DFT results

| crystal | system | theory | remark | forward reaction barrier, E_a,fwd [eV] |
|---|---|---|---|---|
| otherwise adsorbate-free GaAs(110) surface | reaction C(CH3)3* → H* + CH2C(CH3)2(g) (β-hydride elimination; the group's β H atom goes to the Ga atom that bore the alkyl) at two bonded surface atoms (Ga-C(CH3)3 and bare As), 1.35 nm² supercell | r²SCAN+rVV10 | not checked against measurements; a higher saddle may lie on the way; a lower path may exist; the saddle covers only a later part of the step; the surface rearranged as it relaxed | 1.23 |